Computed values

DFT-PBEsol predicts that tetragonal barium iridium copper antimonide (Ba$_2$Ir$_4$CuSb$_3$) [P-4m2] has a volume of 21.4 Å³ per atom. DFT-HSE06 predicts that tetragonal uranium diarsenide (UAs$_2$) [P4/nmm] has a net moment of 0.65 μB per atom. DFT (LDA) predicts that the (110) face of orthorhombic calcium gold tin nitride (Ca$_4$AuSnN$_2$) [Amm2] (4.3 Å film) has a work function of 2.66 eV. rVV10 predicts that a Br atom occupying a S lattice site (Br$_{S}$) (site 3 of 6) in monoclinic Sb$_3$AsS$_6$ [P2$_1$/m] (1 in 24) (remark: doubtful) has a substitution energy of -0.53 eV. DFT-r2SCAN gives the (100) surface of LiFeCl4 [I-4] (11.1 Å film) an ionization potential of 8.17 eV. PET-OMAD-S (machine-learned potential) gives a Sc atom occupying an Al lattice site (Sc$_{Al}$) in A15 Mo$_3$Al (1 in 8) a substitution energy of 1.76 eV. r2SCAN+D3(BJ) predicts that monoclinic ordered WVSTe$_{2.5}$Se$_{0.5}$ [Cm] has a density of 7.516 g/cm³, a mean distance to the nearest neighbour of 2.501 Å, a lattice constant a of 11.88 Å, a lattice constant b of 6.837 Å, a lattice constant c of 8.025 Å and a β of the conventional cell of 122.0 °. AM05 predicts that a Ba atom occupying a Rb lattice site (Ba$_{Rb}$) in triclinic RbCN$_5$O$_2$ [P1] (1 in 4) (remark: doubtful: it includes the strain energy of another functional's geometry) has a substitution energy of -2.23 eV. DFT-r2SCAN predicts that the (11-20) surface of MgBeSe2 [P3m1] (5.8 Å film) has an ionization potential of 6.08 eV. DFT-r2SCAN gives a neutral Mo-site vacancy (V$_{Mo}$) in tetragonal Mo-Co-Ni compound Mo$_2$CoNi [P4/mmm] (32-atom cell, from the pure elements) a defect formation energy of 2.49 eV. DFT-r2SCAN gives a Hf atom occupying a Sn lattice site (Hf$_{Sn}$) in ilmenite cadmium metastannate [R-3] (1 in 8) a lattice constant a of 5.482 Å, a lattice constant c of 15.01 Å, a mean distance from the doped site to its 6 nearest neighbours of 2.098 Å and a change in volume per atom of 0.171 %. DFT (LDA) gives a Sn atom occupying an In lattice site (Sn$_{In}$) (site 1 of 2) in tetragonal gold indium bismuth antimonide (Au$_2$In$_2$BiSb) [P-4m2] (12.5% Sn) a density of states within about 0.4 eV of the Fermi level of 0.390 states/eV per atom. DFT-HSE06 predicts that lonsdaleite (carbon) [P6$_3$/mmc] has a calculated band gap of 4.39 eV. When C (diamond, Fd-3m) is measured, the band gap is 5.5 eV (298 K). SevenNet-l3i5 (machine-learned potential) gives BaSrBi2NiTe2O12 [R3] a volume of 13.7 Å³ per atom. DFT-PBEsol predicts that a (100)-cut slab of Rh-In-Sn compound Rh$_2$InSn (about 9 Å thick ({110} on the underlying cubic axes)) has a lattice constant a of 4.357 Å, a lattice constant b of 6.964 Å, a mean distance to the nearest neighbour of 2.702 Å and a height between the outermost atoms of 6.901 Å. HSE12 gives Sr6ZnBi2 [P-62m] a density of states within about 0.2 eV of the Fermi level of 0.414 states/eV per atom.